Simulation summary

When La impurity at the Sigma 3 (112) symmetric tilt boundary about [1-10] in bcc Mo (one solute atom per 0.73 nm²) is calculated with r²SCAN (remark: only its sign was checked against measurements), the Rice-Wang change in the work of separation per solute atom (negative if embrittling) (solute left where the cleavage finds it) is -4.33 eV and the change in the work of separation per area (solute left where the cleavage finds it) is -0.95 J/m².
When Ru solute atom at a CSL interface of Mo(110) and Ti(0001) (one solute atom per 1.05 nm², matched at 15:14 surface cells, rotated by 0.4°, Ti strained by 1.4% and -0.6%) is calculated with RPBE (remark: the same calculation in r2SCAN missed its lab check; an idealized interface, with no sites tried inside the Ti; the partner has distorted; may depend strongly on the coverage; a lower, rearranged form isn't counted; the host has moments that may be an artifact), the Rice-Wang change in the work of separation per solute atom (negative if embrittling) (solute on the Ti fracture surface) is 1.14 eV.
We ran r²SCAN on Mg substituting for Al at the Σ5 (310)[001] symmetric tilt grain boundary in L12 Al3Sc (one solute atom per 1.06 nm²) (remark: not checked against measurements) and found that its Rice-Wang change in the work of separation per solute atom (negative if embrittling) (solute at its most stable site on either fracture surface) is -0.23 eV, its change in the work of separation per area (solute at its most stable site on either fracture surface) is -0.03 J/m² and its free-surface segregation energy from a substitutional site in bulk Al3Sc (negative if bound) (solute at its most stable site on either fracture surface) is -0.57 eV.
When Ga solute at the (10-12)[1-210] symmetrical tilt grain boundary in hcp Ru (one solute atom per 0.69 nm²) is calculated with r²SCAN (remark: only its sign was checked against measurements), the Rice-Wang change in the work of separation per solute atom (negative if embrittling) (solute at its most stable site on either fracture surface) is -1.16 eV and the change in the work of separation per area (solute at its most stable site on either fracture surface) is -0.27 J/m².
We ran r²SCAN on In impurity at the fcc-Cu Σ13(431)[-111] STGB (one solute atom per 0.98 nm²) (remark: only its sign was checked against measurements) and found that its Rice-Wang change in the work of separation per solute atom (negative if embrittling) (solute at its most stable site on either fracture surface) is -0.45 eV and its change in the work of separation per area (solute at its most stable site on either fracture surface) is -0.07 J/m².
When interstitial C at the metastable form of the coincidence interface of C54 TiSi2(001) with N-terminated TiN(111) (one solute atom per 1.38 nm², matched at 7:19 surface cells, rotated by 4.2°, TiN strained by -3.1% and -3.6%, with a the shortest axis and c the longest) is calculated with RPBE (remark: the same calculation in r2SCAN missed its lab check; an idealized interface, with no sites tried inside the TiN; the clean interface may be only metastable; on the faces it's nearly two separate defects; the fracture surfaces are metastable; the host has moments that may be an artifact; the conductor would break within itself first), the Rice-Wang change in the work of separation per solute atom (negative if embrittling) (solute on the TiSi2 fracture surface) is -1.29 eV.
We ran r²SCAN on Zn on Al sites at the (211) twin boundary in θ-CuAl2 (one solute atom per 0.74 nm²) (remark: not checked against measurements) and found that its Rice-Wang change in the work of separation per solute atom (negative if embrittling) (solute at its most stable site on either fracture surface) is -0.19 eV, its change in the work of separation per area (solute at its most stable site on either fracture surface) is -0.04 J/m² and its free-surface segregation energy from a substitutional site in bulk CuAl2 (negative if bound) (solute at its most stable site on either fracture surface) is -0.43 eV.
We ran RPBE on Ag in the symmetric tilt Σ3(112)/[1-10] GB of fcc Ir (one solute atom per 0.72 nm²) (remark: only its sign in r2SCAN was checked against measurements) and found that its Rice-Wang change in the work of separation per solute atom (negative if embrittling) (solute at its most stable site on either fracture surface) is -1.65 eV.
We ran r²SCAN on Sb on a Si site at the Si-terminated NiSi2(111)/Ti-terminated TiN(111) coincidence interface (one solute atom per 0.88 nm², matched at 7:12 surface cells, rotated by 10.9°, TiN strained by -2.8% and -2.8%) (remark: this method missed its lab check; an idealized interface, with no sites tried inside the TiN; the conductor would break within itself first) and found that its Rice-Wang change in the work of separation per solute atom (negative if embrittling) (solute on the TiN fracture surface) is -2.36 eV and its change in the work of separation per area (solute on the TiN fracture surface) is -0.43 J/m².
When chlorine at the Σ11 (113)[1-10] symmetric tilt boundary of body-centered cubic W (one solute atom per 1.00 nm²) is calculated with r²SCAN (remark: only its sign was checked against measurements), the Rice-Wang change in the work of separation per solute atom (negative if embrittling) (solute left where the cleavage finds it) is -4.65 eV and the change in the work of separation per area (solute left where the cleavage finds it) is -0.75 J/m².
We ran GGA-PBEsol on Ti at the coincidence interface of W(001) with TiN(001) (one solute atom per 0.80 nm², matched at 8:9 surface cells, rotated by 45°, TiN strained by -0.2% and -0.2%) (remark: the same calculation in r2SCAN missed its lab check; an idealized interface, with no sites tried inside the TiN) and found that its Rice-Wang change in the work of separation per solute atom (negative if embrittling) (solute on the TiN fracture surface) is 3.61 eV.
When Ni at the coincidence interface of Mo(110) with Si-terminated 3C-SiC(111) (one solute atom per 0.84 nm², matched at 6:5 surface cells, rotated by 19.5°, SiC strained by 2.3% and 0.2%) is calculated with RPBE (remark: the same calculation in r2SCAN missed its lab check; an idealized interface, with no sites tried inside the SiC), the Rice-Wang change in the work of separation per solute atom (negative if embrittling) (solute on the Mo fracture surface) is -0.50 eV.
When Mn-for-Ru substitution at the Σ9 (221)[1-10] STGB of CsCl-type RuAl (one solute atom per 0.80 nm²) is calculated with RPBE (remark: not checked against measurements; the fracture surfaces are metastable), the Rice-Wang change in the work of separation per solute atom (negative if embrittling) (solute at its most stable site on either fracture surface) is -0.83 eV.
We ran r²SCAN on Mn substituting for Si at the coincidence interface of Si-terminated CoSi2(111) with N-terminated wurtzite AlN(000-1) (one solute atom per 1.10 nm², matched at 9:13 surface cells, rotated by 13.9°, AlN strained by 0.7% and 0.7%) (remark: this method missed its lab check; an idealized interface, with no sites tried inside the AlN; the conductor would break within itself first; includes a transfer of charge that parted faces wouldn't have) and found that its Rice-Wang change in the work of separation per solute atom (negative if embrittling) (solute on the AlN fracture surface) is -0.88 eV and its change in the work of separation per area (solute on the AlN fracture surface) is -0.13 J/m².
When As at the Cu(111)/β-Si3N4(0001) coincidence interface (one solute atom per 0.50 nm², matched at 9:1 surface cells, rotated by 0°, Si3N4 strained by -0.3% and -0.3%) is calculated with GGA-PBEsol (remark: the same calculation in r2SCAN missed its lab check; an idealized interface, with no sites tried inside the Si3N4; the conductor would break within itself first; the fracture surfaces are metastable), the Rice-Wang change in the work of separation per solute atom (negative if embrittling) (solute on the Cu fracture surface) is -1.01 eV.
We ran r²SCAN on Zn substituted on the Al sublattice at the Al-terminated θ-CuAl2(001) ‖ TiN(001) coincidence interface (one solute atom per 0.72 nm², matched at 1:4 surface cells, rotated by 0°, TiN strained by 0.3% and 0.3%) (remark: this method missed its lab check; an idealized interface, with no sites tried inside the TiN) and found that its Rice-Wang change in the work of separation per solute atom (negative if embrittling) (solute on the CuAl2 fracture surface) is -0.22 eV and its change in the work of separation per area (solute on the CuAl2 fracture surface) is -0.05 J/m².
We ran GGA-PBEsol on Ti substituting for Hf at the (110) twin boundary in monoclinic HfO2 (charge 0, one solute atom per 1.15 nm²) (remark: not checked against measurements; the cut leaves faces that lie above the crystal's plain ones) and found that its Rice-Wang change in the work of separation per solute atom (negative if embrittling) (solute at its most stable site on either fracture surface) is -0.44 eV.
When carbon at the coincidence-lattice interface of iridium (111) with the nitrogen-terminated (111) face of TiN (one solute atom per 1.02 nm², matched at 16:13 surface cells, rotated by 13.9°, TiN strained by 0.8% and 0.8%) is calculated with GGA-PBEsol (remark: the same calculation in r2SCAN missed its lab check; an idealized interface, with no sites tried inside the TiN), the Rice-Wang change in the work of separation per solute atom (negative if embrittling) (solute on the TiN fracture surface) is -0.66 eV.
We ran r²SCAN on Pt at the coincidence interface of Ru(0001) with bcc Ta(110) (one solute atom per 0.76 nm², matched at 6:5 surface cells, rotated by 19.5°, Ta strained by 0.2% and -1.8%) (remark: this method missed its lab check; an idealized interface, with no sites tried inside the Ta; the conductor would break within itself first) and found that its Rice-Wang change in the work of separation per solute atom (negative if embrittling) (solute on the Ta fracture surface) is -1.03 eV and its change in the work of separation per area (solute on the Ta fracture surface) is -0.22 J/m².
When Cu substituting for Si at the Σ9 (221)[1-10] symmetric tilt grain boundary in fluorite CoSi2 (one solute atom per 1.27 nm²) is calculated with GGA-PBEsol (remark: not checked against measurements), the Rice-Wang change in the work of separation per solute atom (negative if embrittling) (solute left where the cleavage finds it) is 0.26 eV.
We ran r2SCAN+rVV10 on In at the coherent Cu(111)–2 ML h-BN interface (one solute atom per 0.66 nm², matched at 1:1 surface cells, rotated by 0°, BN strained by 0.7% and 0.7%) (remark: the same calculation in r2SCAN missed its lab check; an idealized interface, with no sites tried inside the BN) and found that its Rice-Wang change in the work of separation per solute atom (negative if embrittling) (solute on the Cu fracture surface) is -0.37 eV and its change in the work of separation per area (solute on the Cu fracture surface) is -0.09 J/m².
We ran r²SCAN on S solute atom at a CSL interface of Cu(111) and W(110) (one solute atom per 1.11 nm², matched at 10:8 surface cells, rotated by 5.3°, W strained by -0.3% and -2.3%) (remark: this method missed its lab check; an idealized interface, with no sites tried inside the W; the conductor would break within itself first) and found that its Rice-Wang change in the work of separation per solute atom (negative if embrittling) (solute on the Cu fracture surface) is -1.66 eV and its change in the work of separation per area (solute on the Cu fracture surface) is -0.24 J/m².
We ran r²SCAN on interstitial Cu at the Σ5 (210)[001] symmetric tilt grain boundary in rock-salt TiN (one solute atom per 0.80 nm²) (remark: not checked against measurements) and found that its Rice-Wang change in the work of separation per solute atom (negative if embrittling) (solute at its most stable site on either fracture surface) is 0.32 eV, its change in the work of separation per area (solute at its most stable site on either fracture surface) is 0.06 J/m² and its free-surface segregation energy from an interstitial site in bulk TiN (negative if bound) (solute at its most stable site on either fracture surface) is -6.60 eV.
When Ag at the coincidence interface of Mo(110) with N-terminated wurtzite AlN(000-1) (one solute atom per 0.84 nm², matched at 6:5 surface cells, rotated by 19.5°, AlN strained by 1.4% and -0.6%) is calculated with GGA-PBEsol (remark: the same calculation in r2SCAN missed its lab check; an idealized interface, with no sites tried inside the AlN), the Rice-Wang change in the work of separation per solute atom (negative if embrittling) (solute on the Mo fracture surface) is -0.77 eV.